Calculated properties

(0001) surface of β-Si3N4 terminated by OH (6.0 nm⁻²) and NH (6.0 nm⁻²), etch step (*N)2(*NH)SiF + HF(g) → (*N)(*NH)SiF2 + *NH (HF breaking the Si-N back bond (to *N)), periodic slab with a lateral area of 1.50 nm² by HSE06-D3(BJ)//r2SCAN+rVV10 (remark: r2SCAN+rVV10 missed its lab check on barriers; a higher saddle may lie on the way; the saddle may be that of another motion; the surface is metastable, as it has a lower form) → E_act (adsorbed reactants → TS) 1.41 eV
Ge(100)-(2×1)-H with singly H-terminated dimer atoms, reaction Ge-H* + ZnEt2 → Ge-Et* + ZnHEt (ligand's swap with surface hydrogen), 1.28 nm² slab cell by RPBE//r2SCAN+rVV10 (remark: not checked against measurements) → barrier height referenced to the adsorbed state 1.41 eV, ETS − E(separated reactants) 1.89 eV, reverse barrier from the adsorbed products 1.62 eV, energetic span of the reaction path, desorption included (largest rise from any state to a later one) 1.89 eV
amorphous HfO2 with 6.7 F/nm², ligand transfer F* + Sn(acac)2 → acac* + SnF(acac), which hands acac to a top Hf atom (originally bonded to 5 F and 1 O), lateral cell area of 1.19 nm² by rev-vdW-DF2//r2SCAN+rVV10 (remark: r2SCAN+rVV10 missed its lab check on barriers; a higher saddle may lie on the way; a lower path may exist; one patch of a glass that a learned potential made; the saddle may be that of another motion; the surface is metastable, as it has a lower form) → E(TS) − E(adsorbed state) 0.60 eV, ETS − E_separated reactants -0.81 eV, activation energy of the reverse reaction, measured from an intermediate 0.53 eV
amorphous phase of Hf2Si2O5N2, reaction Si-N + HCl → Si-Cl + H-N of one molecule with one Si-N bond, single site selected for low ETS, d(Si–N) = 1.75 Å, attacked Si bonded to 2 O + 2 N, leaving N to 3 Si, ∠Si–N–Si = 110° and 120° from this bond by rev-vdW-DF2 on r2SCAN+rVV10 geometries (remark: barely checked against measurements; a learned potential made the glass; other bonds change too; probably about 0.2 eV too low, to judge by coupled cluster on molecules; the search is unsure in glasses with a metal; includes the molecule's move from another atom, where it may react more easily; the attacked bond doesn't fully break; a higher saddle may lie on the way) → energy barrier relative to the most stable pre-reaction complex at the bond 0.42 eV
otherwise clean GaN(11-20), reaction N2H4(g) + C2H5* → N2H3* + C2H6(g) (exchange with a surface group; the molecule's H atom bonds to the surface group's C atom, and the rest of the molecule stays on the surface) at a surface Ga atom, a neighbouring N bears H, 1.14 nm² cell by ωB97M-V//r2SCAN+rVV10 (remark: not checked against measurements) → barrier height referenced to the adsorbed state 1.90 eV, ETS − E(separated reactants) -0.11 eV, reverse barrier from the adsorbed products 0.78 eV
hydrogen-covered InN(000-1), reaction Ga(C2H5)3(g) + H* → Ga(C2H5)2* + C2H6(g) (exchange with a surface group; the molecule's C atom bonds to the surface group's H atom, and the rest of the molecule stays on the surface) at a surface N atom, three out of four top-layer atoms carry H, 1.30 nm² simulation cell by rev-vdW-DF2//r2SCAN+rVV10 (remark: not checked against measurements) → barrier height referenced to the adsorbed state 1.29 eV, ETS − E(separated reactants) -0.35 eV, reverse barrier from the adsorbed products 0.75 eV
Si(100)-(2×1), with one H on each dimer atom, reaction Si-H* + P(NMe2)3 → Si-P(NMe2)2* + HNMe2 (ligand exchange on a hydrogen-ended surface), 1.18 nm² cell by r2SCAN+rVV10 (remark: not checked against measurements) → E_act (adsorbed reactants → TS) 1.12 eV, barrier height measured from the separated reactants 0.61 eV, overall barrier for reaction and desorption, taken as the largest uphill energy difference from any earlier to any later state 1.12 eV
clean (110) surface of RuO2, etch step CF4(g) → CF3 (on 1 Ru) + F (on 1 Ru), where the CF3 is held only through its F, with no bond from its C to the surface (CF4 breaking its C-F bond), lateral cell area of 1.18 nm² by rev-vdW-DF2//r2SCAN+rVV10 (remark: not checked against measurements; its electronic state is in doubt; r2SCAN+rVV10's magnetism here may be an artefact) → E(TS) − E(adsorbed state) 1.45 eV, ETS − E_separated reactants 1.11 eV, maximum energy climb along the reaction path, from any state to a later one 1.47 eV